First-principles data

cubic Ti₃CoN (Pm3̄m, no. 221) / DFT-r2SCAN / rigidity modulus: 116 GPa / E: 288 GPa
tetragonal BaMnCuAsTe (P4/nmm, no. 129) / DFT-r2SCAN / formation energy per atom: -0.90 eV per atom
monoclinic Cu₃Zn₂O₅ (C2/m, no. 12) / r2SCAN+rVV10 / formation energy per atom: -1.08 eV per atom
FrFe2Cl7 (P2/c) / r2SCAN+U / average volume per atom: 27.9 Å3/atom
triclinic Ni₂MnGeO₆ (P1̄, no. 2) / r2SCAN+U / density: 5.51 g/cm3 / formation energy with respect to competing phases: 68 meV per atom
monoclinic Hf₂GeN₄ (P2₁/m, no. 11) / DFT-r2SCAN / net magnetization: 0.00 μB/atom
monoclinic LiCoBr₂F (C2/m, no. 12) / r2SCAN+U / largest site-resolved magnetic moment: 2.56 μB / magnetic polarization J: 0.00 T / energy advantage of parallel spin alignment over the best alternative arrangement: -1 meV per magnetic atom
Li2O (P63/mmc) / DFT-HSE06 / calculated band gap Eg: 7.21 eV [observed: Li2O (Fm-3m): band gap 8.0 eV (single crystal)]
Na2CdZnBr4 (I-42m) / GW (G0W0 from HSE06) / calculated band gap Eg: 4.24 eV
monoclinic Cs₄Li₂Cu₅GaF₂₄ (P2/m, no. 10) / r2SCAN+U / average volume per atom: 14.4 Å3/atom
orthorhombic Nb₂ReCoB₃(1 3 1) surface (Cmcm, no. 63) / DFT-r2SCAN / surface energy γ: 2.99 J/m^2
tetragonal BaCdOS (I4̄m2, no. 119) / DFT-r2SCAN / density: 5.61 g/cm3 / formation energy with respect to competing phases: 82 meV per atom / atomisation energy per atom: 4.04 eV per atom
orthorhombic Sr₃Co₂Ni₄P₆(0 1 0) surface (Immm, no. 71) / DFT-r2SCAN / WF: 1.70 eV
rhombohedral NaInS₂ (R3̄m, no. 166) / DD-RSH-CAM with spin-orbit coupling / calculated smallest vertical gap relative to the band gap Eg, both from DD-RSH-CAM: 0.23 eV
tetragonal Mn₂CuGa (I4/mmm, no. 139) / DFT-r2SCAN / bulk modulus B0: 102 GPa
cubic Ti₃Si (Pm3̄n, no. 223) / DFT-r2SCAN (remark: the magnetic order is undecided) / net magnetization: 0.00 μB/atom